First-principles data

crystal; symmetry; case; method; remark; result
hydroxylated wurtzite ZnO(0001), OH_br density = 5.6 nm⁻² (br = bridging); -; reaction OH* + NH3 → NH2* + H2O (surface group's replacement), 1.08 nm² cell; transition-state theory on HSE06-D3(BJ)//r2SCAN+rVV10; "not checked against measurements; the polar slab has an unscreened field; the product isn't quite the equation's; the products lie above the transition state"; "log10 of the rate constant in s⁻¹ from the adsorbed state at 100 °C 7.7; log10 of the rate constant in s⁻¹ from the adsorbed state at 200 °C 8.6; log10 of the rate constant in s⁻¹ from the adsorbed state at 300 °C 9.2; log10 of the rate constant in s⁻¹ from the adsorbed state at 400 °C 9.6"
amorphous oxide with a metal composition of In:Ga:Zn = 3:1:1; -; "11 O atoms (those within 4 Å of the defect) at an O vacancy (charge +2; the missing O was bonded to 3 In; nearest metals In at 2.2 Å, In at 2.5 Å, In at 3.1 Å, Ga at 3.5 Å and In at 3.5 Å)"; r2SCAN; "not checked against measurements; a learned potential made the glass; without the cell's charged background, about 0.2 eV higher per unit of positive charge"; site-averaged initial-state O 1s CLBE shift relative to the same sites without the defect 0.26 eV
w-AlN; -; Pd at the Al position, charge -1, spin 1, about Cs symmetry, nucleus: Pd with 4 N at 2.13 to 2.16 Å, part of the defect and with the most spin; HSE06; "transition-metal guests' couplings missed their lab check; the orbital term is left out, and may be large"; "¹⁰⁵Pd hyperfine tensor eigenvalue of smallest absolute value 47.1 MHz; Pd-105 hyperfine principal value with the intermediate modulus 76.8 MHz; largest-magnitude principal value of the ¹⁰⁵Pd hyperfine tensor 83.0 MHz; core-polarisation contribution to A_iso(Pd-105) 18.8 MHz"
amorphous In-Zn-O with In:Zn = 1:2; -; O atom (bonded to 2 In and 2 Zn at 1.95 to 2.29 Å), defect-free, quenched sample 6; LAK on r2SCAN geometries; "such values missed their lab check; a learned potential made the glass"; ¹⁷O quadrupolar coupling constant C_Q -1.67 MHz
pristine m-WO3(001); -; ordered monolayer of the thiol C7H8S (R-SH → RS* + H*, R = benzyl, H* on a surface anion), 1.84 molecules per nm², 1 per cell; optB88-vdW on rev-vdW-DF2 geometries; "not checked against measurements; protons moved, so the layer isn't quite the equation's product"; reaction energy per molecule relative to the uncoated surface and gas-phase molecules (negative = favorable) -1.43 eV
alpha-quartz SiO2; P3_221; Hf at the Si position complexed with a Na interstitial, charge 0, spin 1/2, about C1 symmetry, nucleus: Si with 4 O at 1.58 to 1.64 Å, 3.52 Å from the atom with the most spin; DD-PBE0 on HSE06 geometries; this charge is never the stable one; Voronoi spin population of the atom 0.004 electrons
HfZrO4; Pc; Ta at the Hf position complexed with Y at the Zr position, polar orthorhombic phase, Hf and Zr in alternate (001) planes, charge 0; r2SCAN; such values missed their lab check; "initial-state O 1s core-level shift (CLS, binding-energy scale) from pristine bulk for one atom in the shell 3.8 Å from the defect center, higher in value of the shell's 2 site classes 0.38 eV; O 1s EB(defective) − EB(pristine) in the initial-state picture for an atom 4.1 Å from the defect centre -0.20 eV"
SiO2-on-silicon system with (001) substrate orientation; -; "O atom (bonded to 1 C at 1.42 Å and 1 Si at 1.61 Å with an angle of 121°; bonded to the added C; 3.9 Å into the amorphous SiO2 from the interface) at an O dangling bond (backed by one Si) with added CH3 (charge 0; 4.8 Å into the amorphous SiO2 from the interface) in a stack"; HSE06 ΔSCF; "atoms' shifts narrowly missed their lab check; one small model of the interface"; O 1s CLS vs. the same atom with the defect absent -0.19 eV